Calculated properties

HSE06 with spin-orbit coupling predicts that Hg4Po3Te (P-43m) has a momentum-space separation Δk of the Weyl nodes nearest the Fermi energy from HSE06 of 0.00 Å⁻¹ and a log₁₀ of the HSE06 free-electron density n (cm⁻³) at 300 K of 19.1. HSE06 with spin-orbit coupling gives rock-salt PbSe (Fm-3m) a momentum-space separation Δk of the Weyl nodes nearest the Fermi energy from HSE06 of 0.00 Å⁻¹ and a log₁₀ of the HSE06 free-electron density n (cm⁻³) at 300 K of 16.9. HSE06 with spin-orbit coupling gives 1T-HfTe2 (P-3m1) a momentum-space separation Δk of the Weyl nodes nearest the Fermi energy from HSE06 of 0.00 Å⁻¹ and a log₁₀ of the HSE06 free-electron density n (cm⁻³) at 300 K of 20.3.